According to r2SCAN meta-GGA, tetragonal Ag2MgGeS4 (I-42m) has a density of 4.09 g/cm³, an energy above competing phases of 23 meV/atom and a cohesive energy of 3.53 eV/atom.

At the r2SCAN meta-GGA level, monoclinic Nb6C5 shows a density of 7.62 g/cm³, an energy above competing phases of -66 meV/atom, a cohesive energy of 7.66 eV/atom and a states at Fermi level of 0.36 per eV per atom.

At the r2SCAN meta-GGA level, tetragonal MgInGaTe4 (magnesium indium gallium telluride) (I-4) shows a density of 5.00 g/cm³, an energy above competing phases of 10 meV/atom and a cohesive energy of 2.90 eV/atom.

At the r2SCAN meta-GGA level, Ti2Ni-type Mg2Pd shows a density of 4.74 g/cm³, an energy above competing phases of -5 meV/atom, a cohesive energy of 3.04 eV/atom and a states at Fermi level of 0.36 per eV per atom.

According to r2SCAN meta-GGA, rhombohedral GdInSe2 (gadolinium indium selenide) (R-3m) has a density of 6.12 g/cm³, an energy above competing phases of 36 meV/atom and a cohesive energy of 4.34 eV/atom.

According to r2SCAN meta-GGA, Zr3TaFe8 (R3m) has a density of 8.59 g/cm³, an energy above competing phases of 16 meV/atom, a cohesive energy of 5.35 eV/atom and a states at Fermi level of 0.62 per eV per atom.

At the r2SCAN meta-GGA level, monoclinic intermetallic Mg5Pd2In4 (P2_1/c) shows a density of 5.75 g/cm³, an energy above competing phases of 7 meV/atom, a cohesive energy of 2.77 eV/atom and a states at Fermi level of 0.34 per eV per atom.

At the vdW-DF-cx level, trigonal GeSiTe3 (P-31m) shows a density of 5.72 g/cm³, an energy above competing phases of -8 meV/atom and a states at Fermi level of 0.46 per eV per atom.

At the r2SCAN+rVV10 level, monoclinic CaY2Se2S2 (P2/m) shows a density of 3.91 g/cm³, an energy above competing phases of 38 meV/atom and a cohesive energy of 5.52 eV/atom.

According to r2SCAN meta-GGA, Heusler Co2TiSn (Fm-3m) has a density of 8.50 g/cm³, an energy above competing phases of -68 meV/atom, a cohesive energy of 4.72 eV/atom and a states at Fermi level of 0.21 per eV per atom. When it is measured, the density is 8.49 g/cm³ (AlCu2Mn type, X-ray density).

At the r2SCAN meta-GGA level, elpasolite cesium sodium indium chloride shows a density of 3.46 g/cm³, an energy above competing phases of -18 meV/atom and a cohesive energy of 3.24 eV/atom.

According to r2SCAN meta-GGA, rhombohedral intermetallic Ti4Co3 (R-3) has a density of 6.33 g/cm³, an energy above competing phases of 70 meV/atom, a cohesive energy of 4.98 eV/atom and a states at Fermi level of 0.72 per eV per atom.

At the r2SCAN meta-GGA level, orthorhombic Zn3Ti2O7 (zinc titanium oxide) (Cmc2_1) shows a density of 5.49 g/cm³, an energy above competing phases of 68 meV/atom and a cohesive energy of 5.21 eV/atom.

At the r2SCAN meta-GGA level, hexagonal intermetallic YZnGa (P6_3/mmc) shows a density of 6.17 g/cm³, an energy above competing phases of 24 meV/atom, a cohesive energy of 3.46 eV/atom and a states at Fermi level of 0.39 per eV per atom.

At the r2SCAN+rVV10 level, monoclinic AgCd2InS4 (silver cadmium indium sulfide) (Cm) shows a density of 4.85 g/cm³, an energy above competing phases of 27 meV/atom and a cohesive energy of 3.23 eV/atom.

At the r2SCAN meta-GGA level, monoclinic Sc6N5 (scandium nitride) (C2/m) shows a density of 4.09 g/cm³, an energy above competing phases of -18 meV/atom, a cohesive energy of 6.38 eV/atom and a states at Fermi level of 0.20 per eV per atom.

According to r2SCAN meta-GGA, tetragonal Sc4Al2O (scandium aluminum oxide) (I4/mmm) has a density of 3.06 g/cm³, an energy above competing phases of 119 meV/atom, a cohesive energy of 4.87 eV/atom and a states at Fermi level of 0.17 per eV per atom.

According to r2SCAN+U, cubic manganese gallate (Fd-3m) has a density of 5.68 g/cm³ and an energy above competing phases of -48 meV/atom.

At the r2SCAN meta-GGA level, ZnZr8N4 (I4/m) shows a density of 6.71 g/cm³, an energy above competing phases of 75 meV/atom, a cohesive energy of 6.34 eV/atom and a states at Fermi level of 0.59 per eV per atom.

At the r2SCAN+U+rVV10 level, rhombohedral Rb2Mn3Br8 (rubidium manganese bromide) (R-3m) shows a density of 3.80 g/cm³ and an energy above competing phases of 46 meV/atom.

At the r2SCAN meta-GGA level, InAlO3 (P63/mmc) shows a density of 5.80 g/cm³, an energy above competing phases of 32 meV/atom and a cohesive energy of 5.45 eV/atom.

At the r2SCAN meta-GGA level, tetragonal HfCoGe2 (hafnium cobalt germanide) (P4/nmm) shows a density of 10.07 g/cm³, an energy above competing phases of 38 meV/atom, a cohesive energy of 5.15 eV/atom and a states at Fermi level of 0.40 per eV per atom.

According to r2SCAN meta-GGA, rhombohedral intermetallic DyGa3 (R-3m) has a density of 8.17 g/cm³, an energy above competing phases of 10 meV/atom and a states at Fermi level of 0.27 per eV per atom.

At the r2SCAN meta-GGA level, iridium shows a density of 22.47 g/cm³, an energy above competing phases of 0 meV/atom, a cohesive energy of 7.12 eV/atom and a states at Fermi level of 0.87 per eV per atom. When Ir (Fm-3m) is measured, the density is 22.56 g/cm³ (at STP) and the cohesive energy is 160 kcal/mol (fcc, heat of sublimation).

According to r2SCAN meta-GGA, monoclinic sodium hydrosulfide (P2_1/m) has a density of 1.83 g/cm³, an energy above competing phases of -90 meV/atom and a cohesive energy of 2.93 eV/atom. In the lab, NaSH (R-3m) shows a density of 1.79 g/cm³ (298 K).

According to r2SCAN meta-GGA, NaNbS2 (P63/mmc) has a density of 4.21 g/cm³, an energy above competing phases of 6 meV/atom and a cohesive energy of 4.77 eV/atom.

According to r2SCAN+rVV10, monoclinic Sn3Se3S (P2_1/m) has a density of 5.66 g/cm³, an energy above competing phases of 34 meV/atom, a cohesive energy of 3.53 eV/atom and a states at Fermi level of 0.02 per eV per atom.

At the r2SCAN meta-GGA level, tetragonal intermetallic BaPd2Cd9 (I4_1/amd) shows a density of 8.54 g/cm³, an energy above competing phases of -10 meV/atom, a cohesive energy of 1.99 eV/atom and a states at Fermi level of 0.57 per eV per atom.

According to r2SCAN meta-GGA, MgCoZn (Imma) has a density of 5.75 g/cm³, an energy above competing phases of -3 meV/atom, a cohesive energy of 2.71 eV/atom and a states at Fermi level of 0.34 per eV per atom.

At the r2SCANh level, orthorhombic Nd2TiO5 (neodymium titanium oxide) (Pnma) shows a density of 5.86 g/cm³ and an energy above competing phases of -25 meV/atom.

According to r2SCAN+U, monoclinic Fe5O(PO4)3 (P2_1/m) has a density of 3.74 g/cm³ and an energy above competing phases of 51 meV/atom.

According to GGA-PBEsol, La2NiP2 (P63/mmc) has a density of 6.12 g/cm³, an energy above competing phases of 25 meV/atom and a states at Fermi level of 0.35 per eV per atom.